r2SCAN+U predicts that Ba2FeO4 (P2_1/c) (temp. 300 K) has a lattice thermal conductivity (k_L) of 1.1 W/m·K, a monoisotopic lattice thermal conductivity of 1.1 W/m·K, a lattice thermal conductivity at a grain size of 100 nm of 1.0 W/m·K, a lattice thermal diffusivity (D_lat) of 0.56 mm²/s, a ρc_v of 2.05 MJ/(m³ K) and a specific-heat-weighted anharmonic phonon linewidth in percent of frequency of 5.1.
r2SCAN gives ordered Ga0.75Al0.25N (Cm) an electron-phonon contribution to the band gap temperature coefficient at 300 K (fixed lattice) of -0.33 meV/K, an electron-phonon zero-point renormalization of the band gap (fixed lattice) of -232 meV and a fixed-lattice el-ph ΔE_g(300 K) including ZPR of -287 meV.
r2SCAN gives ordered TiGe1.5Si0.5 (Pmma) a phonon energy ħω below which 50% of the resistivity ρ(77 K) arises of 19 meV.
r2SCAN gives TaB2 (I41/amd) an intraband plasma frequency Ω_p of 8.9 eV, a ⟨v_F²⟩^(1/2) of 0.97 ×10⁶ m/s, a logarithmic average phonon frequency ω_log of 28 meV, a ħω̄_2 of 46 meV, a λ⟨ω²⟩ of 1600 meV² and a phonon energy at 50% of the integrated e-ph coupling strength λ of 19 meV.